Computed values

[DFT (PBEsol)] TiCo (P-6m2, No. 187): cell length a = 2.821 Å, crystallographic density D_x = 6.849 g/cm3, avg. NN distance r_NN = 2.486 Å
[DFT (PBEsol)] MgHgIn4S8 (F-43m), +4.5% biaxial strain in the (110) plane: calculated band gap E_g = 0.32 eV